crystal	symmetry	functional	calculated smallest valence-to-conduction band gap at the same k-point [eV]
PbBa2F6	Immm	HSE06	6.772